Calculated properties

At the HSE level, Mn2SeTe (space group P-6m2, No. 187) shows a largest on-site spin moment of 4.296 μB.
According to GGA-PBEsol, Zn_Al in delafossite CuAlO2 (space group R-3m, No. 166) (+0.8% biaxial strain in the (0001) plane, 1/7 doping) has a largest on-site spin moment of 0.118 μB.
According to r²SCAN, Ni2GeO4 (space group Fd-3m, No. 227) has a largest on-site spin moment of 1.653 μB. Measurements on it find an ordered moment of 2.2 μB (cubic, for Ni, 4.2 K).
At the LDA level, MnFe2Al (space group R-3m) shows a largest on-site spin moment of 1.962 μB.
At the LDA level, a neutral Cd vacancy (next to 3 As, 3 Cd and 1 P) in MgCd2PAs (space group P3m1) (30-atom cell) shows a largest on-site spin moment of 0.000 μB.
According to GGA-PBEsol, the (100) face of orthorhombic YCrO3 (8.3 Å slab) (remark: not the ground state) has a largest on-site spin moment of 2.201 μB.
According to LDA, the (110) face of Fe2CoNiB2 (space group Fmm2, No. 42) (3.5 Å slab) (remark: doubtful) has a largest on-site spin moment of 2.285 μB.
According to r²SCAN, neutral Va_P in B2NP (space group P3m1, No. 156) (36-atom supercell) (remark: doubtful) has a largest on-site spin moment of 0.377 μB.
According to r²SCAN, neutral Va_Br in a sheet of TiPBr (36-atom supercell) has a largest on-site spin moment of 0.089 μB.
According to r²SCAN, NiO (space group R-3m, No. 166) has a largest on-site spin moment of 1.572 μB. Experimentally, it has an ordered moment of 2 μB (rhombohedral, for Ni, neutron diffraction).
According to r²SCAN, a neutral Ta vacancy (site 2 of 3) in SrTaNO2 (space group C2/m) (40-atom cell) has a largest on-site spin moment of 0.889 μB.
At the HSE03 level, hexagonal Gd2O3 shows a largest on-site spin moment of 6.844 μB.
At the HSE level, neutral As_In in InGaPAs (space group P3m1, No. 156) (36-atom supercell) shows a largest on-site spin moment of 0.000 μB.
According to GGA-PBEsol, MgNiCr2O8 (space group C2/m) has a largest on-site spin moment of 1.385 μB and a ΔE_mix vs. Cmcm MgCrO4 and Cmcm NiCrO4 of -1.503 meV atom⁻¹.
According to AM05, MnO (space group R-3m, No. 166) has a largest on-site spin moment of 3.973 μB. When MnO (R-3m) is measured, the ordered moment is 4.45 μB (AF rB1 (rhombohedrally distorted B1), for Mn).
According to optB86b-vdW, ZnCuAl4O8 (space group F-43m) has a largest on-site spin moment of 0.612 μB.